First-principles data

β-Si3N4(0001) with 6.0 Si-H and 6.0 NH per nm², surface N atom (bonded to 2 H and 2 Si; donating an H bond to Br; 0.1 Å below the adsorbate-free surface's top heavy atom) beside reacted HBr (split into Br (with no bond to the surface) and H (on N)), adsorbate coverage of 0.67 per nm²
functional: PBEsol ΔSCF on r²SCAN+rVV10 geometries
remark: its lab check passed, but had no case like this; other products may be lower
N 1s core ionization energy (relative to the vacuum level of the surface with no adsorbate, calibrated using one experimental peak): 404.05 eV
XPS chemical shift of N 1s from the substrate component: 2.43 eV

amorphous hydrogenated silicon with 10 at.% hydrogen content (simulated as H12Si108), reaction Si-Si + HCl → Si-Cl + H-Si of one molecule with one Si-Si bond, at one 2.41 Å bond picked as typical, with the attacked Si bonded to 4 Si, and the leaving Si to 4 Si at angles of 90°, 107° and 118° to the bond, before the molecule comes
functional: r²SCAN+rVV10
remark: a learned potential made the glass
Bader charge on the attacked Si atom: 0.05 e
partial charge (Bader) on the leaving Si: -0.01 e

bare monoclinic HfO2(-111), ordered monolayer of the carboxylic acid C8H8O2 (R-COOH → RCOO* + H*, R = benzyl, H* on a surface anion)
functional: optB88-vdW on rev-vdW-DF2 geometries
remark: this kind of calculation missed its lab check
surface density that minimises the energy per molecule, of the two values 2.29 and 4.58: 2.29 molecules/nm²

interstitial H near the interface of HfO2 on Ge(001), 7.0 Å into the Ge from interface 1, the upper (001) face of Ge against HfO2, bonded to 2 Ge at charge +1, bonded to 1 Ge at charge -1
functional: HSE
remark: one site in one model; this method missed its lab check; includes rebonding
mass-weighted distortion ΔQ (+1/-1): 8.9 amu^½ Å